Computed values

Crystal	Space group	Method	Specific heat at 300 K [J/(g K)]
ordered ZnSe0.25S0.75	P-43m	r2SCAN	0.421